VMo2TaS8 in P-6m2, Ta_Mo^{×}, 36-atom supercell by PBEsol+DMFT => maximum long-time d-shell magnetic moment in the paramagnetic phase 0.568 Bohr magnetons, instantaneous d-shell moment (maximum over sites) 1.838 Bohr magnetons
Ag2Ga2SeTe3 in C2, P substituting for Te (site 2 of 2), 1 in 12 by MACE-MPA-0 (machine-learned potential) => substitution energy E_sub 0.59 eV
Sc3ZnAl3Si2 in P-62m by MACE-MPA-0 (machine-learned potential) => bulk elastic modulus 96 GPa
NaSbSeS in P2/m by hybrid DFT (HSE06) (remark: doubtful: the cell and its end members may not have kept one structure) => mixing energy relative to NaSbSe2 and NaSbS2 in the R-3m structure 11.41 meV atom⁻¹